We ran r²SCAN+rVV10 on Li4PmTb3Te8 in R-3m and found that its energy separation between the two highest valence bands is 0.00 eV.